DFT results

According to r²SCAN, Pd2OF2 [#141] has an electronic contribution to the dielectric constant of 4.98, an ε0 − ε∞ of 1.24, a refraction index of 2.23, an optical birefringence of 0.344, a R (below Eg) of 0.145 and an electronic polarizability of 12.8 Å³ per formula unit.